Calculated properties

## Cu₂CdGeS₂Te₂ in Ama2
PET-OMat-S (machine-learned potential) results
cell volume per atom: 24.7 Å³/atom